Compound	Space group	System	Theory	Remark	Result
BaLaNO	R3m	Sr substituting for La, 1 in 7	r²SCAN	-	largest local magnetic moment (spin contribution) 0.126 μ_B
Ti6ZnBi	Pm-3	-	OFR2	-	D(E) averaged from about 0.4 eV below to about 0.4 eV above E_F 1.386 states/eV per atom
Zr2InGa2	P4/mbm	Ge replacing Ga (GeGa), 1 in 12	r2SCAN+SOC	doubtful: it includes the strain energy of another functional's geometry	ΔE_sub 0.15 eV
PtAu3	Pmmm	neutral Pt-on-Au antisite (PtAu) (next to 8 Au and 4 Pt), 32-atom cell	r2SCAN+SOC	-	D(E) averaged from about 0.4 eV below to about 0.4 eV above E_F 0.449 states/eV per atom
Hf4CN3	C2/m	neutral N vacancy (VN) (site 1 of 4), 48-atom cell, from the pure elements	r²SCAN	doubtful	ΔE_f 3.53 eV
In2Ga2STe5	Cm	(010) surface, 8.3 Å film	optPBE-vdW	-	conduction band minimum below the vacuum level 4.20 eV
CdZn2Se3	I-4m2	Al replacing Cd (AlCd), 1 in 5	SevenNet-0+D3(BJ) (machine-learned potential)	-	ΔE_sub -0.68 eV
YbB2	P6/mmm	Ga substituting for B, 1 in 36	MACE-MPA-0 (machine-learned potential)	doubtful: it relaxed to a cell whose proportions differ from the given one's by over 8%	ΔE_sub 1.04 eV
Ba2Au4ZnGe3	P-4m2	Sb replacing Ge (SbGe) (4-fold site), 16.7% Sb	mBEEF	-	D(E) averaged from about 0.4 eV below to about 0.4 eV above E_F 0.434 states/eV per atom
(100)-oriented Pb5CdS6 surface	C2/m	10.1 Å film	HISS+SOC	doubtful: it includes the strain energy of another functional's geometry	surface energy 0.32 J m⁻²
Mg2VRh5B2	P4/mbm	Ta replacing vanadium (Ta_V), 1 in 4	r2SCAN+rVV10	-	ΔE_sub -0.16 eV
ScZrAuZn	P4mm	-	HSE12s	-	D(E) averaged from about 0.4 eV below to about 0.4 eV above E_F 0.695 states/eV per atom